First-principles data

Compound & Space group & Case & Theory & Remark & Result \\
\hline
cubic Fr₂AgSbCl₆ & Fm3̄m & neutral Cl vacancy, cell size N_atoms = 30 & DD-r2SCANH & - & calculated maximum gap around the Fermi energy 2.174 eV; calculated gap between the highest occupied and lowest unoccupied levels 2.174 eV; total spin moment per cell 1 μ_B; maximum spin magnetic moment on a single atom 0.400 μ_B \\
hexagonal RhPdAs(101̄0) & P6̄2m & 5.6 Å thick & HSE06 hybrid DFT & - & DOS within ~0.2 eV of E_F 0.228 states/eV per atom \\
irarsite (IrAsS) & P2₁3 & - & PET-OMAD-S (machine-learned potential) & - & isotropic shear modulus μ (Hill approximation) 102.3 GPa; modulus of elasticity (Hill average) 254.8 GPa; elastic constant C11 338.1 GPa; elastic constant C12 81.61 GPa; elastic constant C44 87.87 GPa; ν_VRH 0.246 \\
trigonal SrCd₂As₂ & P3̄m1 & In substituting for Cd, sublattice concentration 1/12 & AM05 & doubtful: it includes the strain energy of another functional's geometry & energy of substitution 0.48 eV \\